compound, space group, system, method, result
sodium manganese(III) oxide, Cmc2_1, "double counting: following, kelvin: 600", "PBEsol+DMFT at 600 K, paramagnetic", maximum single-axis long-lived local moment of the paramagnetic phase from DMFT 3.9 Bohr magnetons; highest DMFT-calculated instantaneous local moment along the quantization axis 3.98 Bohr magnetons
dicalcium cuprate, Pmmm, "double counting: following, kelvin: 600", "PBEsol+DMFT at 600 K, paramagnetic", maximum single-axis long-lived local moment of the paramagnetic phase from DMFT 0.5 Bohr magnetons; highest DMFT-calculated instantaneous local moment along the quantization axis 0.85 Bohr magnetons
Mn5O8, C2/m, "double counting: fixed, kelvin: 600", "PBEsol+DMFT at 600 K with a fixed double counting, paramagnetic", maximum single-axis long-lived local moment of the paramagnetic phase from DMFT 4.8 Bohr magnetons; highest DMFT-calculated instantaneous local moment along the quantization axis 4.80 Bohr magnetons
Mn2O3, R-3, "double counting: following, kelvin: 600", "PBEsol+DMFT at 600 K, paramagnetic", maximum single-axis long-lived local moment of the paramagnetic phase from DMFT 4.8 Bohr magnetons; highest DMFT-calculated instantaneous local moment along the quantization axis 4.81 Bohr magnetons
CuCrF6, R-3, "double counting: following, kelvin: 600", "PBEsol+DMFT at 600 K, paramagnetic", maximum single-axis long-lived local moment of the paramagnetic phase from DMFT 2.9 Bohr magnetons; highest DMFT-calculated instantaneous local moment along the quantization axis 3.05 Bohr magnetons
trisodium hexafluorochromate, R3, "double counting: following, kelvin: 600", "PBEsol+DMFT at 600 K, paramagnetic", maximum single-axis long-lived local moment of the paramagnetic phase from DMFT 2.9 Bohr magnetons; highest DMFT-calculated instantaneous local moment along the quantization axis 3.01 Bohr magnetons
CaMnCl4, I4_1/a, "double counting: following, kelvin: 600", "PBEsol+DMFT at 600 K, paramagnetic", maximum single-axis long-lived local moment of the paramagnetic phase from DMFT 4.9 Bohr magnetons
Mg5CoO6, C2/m, "u: 8.7, double counting: following, kelvin: 600", "PBEsol+DMFT at 600 K with U = 8.7 eV, paramagnetic", maximum single-axis long-lived local moment of the paramagnetic phase from DMFT 2.9 Bohr magnetons; highest DMFT-calculated instantaneous local moment along the quantization axis 2.90 Bohr magnetons